Computed values

According to PET-OMat-S (machine-learned potential), Sb incorporated on the As sublattice (SbAs) (site 2 of 2) in Ba2GeAs2 (P21/c) (1 in 16) has a substitution energy of 0.3 eV.

At the PET-MAD-S 1.6 (machine-learned potential) level, In substituting for Pt (site 1 of 2) in SnPt3Se8 (P-3m1) (1 in 9) (remark: doubtful: it includes the strain energy of another functional's geometry) shows a substitution energy of 0.1 eV.

At the SG4 level, Pb incorporated on the Ag sublattice (PbAg) in SrLa2Ag2Al7 (C2/m) (1 in 6) (remark: doubtful: it includes the strain energy of another functional's geometry) shows a substitution energy of 0.8 eV.

At the SCAN+rVV10 level, Sn incorporated on the Pb sublattice (SnPb) (site 2 of 2) in Pb4CdTe5 (C2/m) (1 in 12) (remark: doubtful: it includes the strain energy of another functional's geometry) shows a substitution energy of 0.3 eV.

According to GGA-PBEsol, Fe incorporated on the Ni sublattice (FeNi) (site 2 of 6) in Ni6Au2Cu2In5 (P3m1) (1 in 18) has a substitution energy of 0.7 eV.

According to GGA-PBEsol, I substituting for Te in Ni2AgTe3 (P-3m1) (1 in 18) has a substitution energy of 0.0 eV.

At the r²SCAN level, Cd incorporated on the In sublattice (CdIn) (site 3 of 3) in In3Ga3AlP7 (R3m) (1 in 9) shows a substitution energy of 1.1 eV.

According to r²SCAN, La incorporated on the Am sublattice (LaAm) in AmSb (R-3m) (1 in 14) (remark: doubtful: it includes the strain energy of another functional's geometry) has a substitution energy of -0.9 eV.